First-principles data

r2SCAN+rVV10 predicts that the Cu_Mo defect in 2H-MoTe2 has a distance from the Cu atom to its nearest neighbour, Te (charge -2) of 2.51 Å and a displacement of the Cu atom from the lattice site (charge -2) of 1.02 Å.